{"formula": "AlScCaSiO6", "sg": "#5", "xc": "DFT-r2SCAN", "mean onsite force constant of the calcium atoms [N/m]": 121, "mean onsite force constant of the scandium atoms [N/m]": 287, "mean onsite force constant of the aluminum atoms [N/m]": 455, "mean onsite force constant of the silicon atoms [N/m]": 725, "mean onsite force constant of the oxygen atoms [N/m]": 286}
{"formula": "VCrSr2O6", "sg": "#225", "xc": "r2SCAN+U", "mean onsite force constant of the strontium atoms [N/m]": 108, "mean onsite force constant of the chromium atoms [N/m]": 334, "mean onsite force constant of the vanadium atoms [N/m]": 374, "mean onsite force constant of the oxygen atoms [N/m]": 191}
{"formula": "SrGeSe2", "sg": "C2/c", "xc": "r2SCAN+rVV10", "mean onsite force constant of the strontium atoms [N/m]": 78, "mean onsite force constant of the germanium atoms [N/m]": 74, "mean onsite force constant of the selenium atoms [N/m]": 80}
{"formula": "AgPdO5P", "sg": "#2", "xc": "DFT-r2SCAN", "mean onsite force constant of the silver atoms [N/m]": 88, "mean onsite force constant of the palladium atoms [N/m]": 461, "mean onsite force constant of the phosphorus atoms [N/m]": 830, "mean onsite force constant of the oxygen atoms [N/m]": 283}
{"formula": "BiCaO3", "sg": "#146", "xc": "DFT-r2SCAN", "mean onsite force constant of the calcium atoms [N/m]": 128, "mean onsite force constant of the bismuth atoms [N/m]": 299, "mean onsite force constant of the oxygen atoms [N/m]": 128}
{"formula": "zincochromite (Cr2ZnO4)", "xc": "r2SCAN+U", "mean onsite force constant of the zinc atoms [N/m]": 170, "mean onsite force constant of the chromium atoms [N/m]": 382, "mean onsite force constant of the oxygen atoms [N/m]": 247}
{"formula": "Ru7Ta", "sg": "#187", "xc": "DFT-r2SCAN", "mean onsite force constant of the tantalum atoms [N/m]": 204, "mean onsite force constant of the ruthenium atoms [N/m]": 207}
{"formula": "Ba2O5S", "sg": "#12", "xc": "DFT-r2SCAN", "mean onsite force constant of the barium atoms [N/m]": 113, "mean onsite force constant of the sulfur atoms [N/m]": 1198, "mean onsite force constant of the oxygen atoms [N/m]": 292}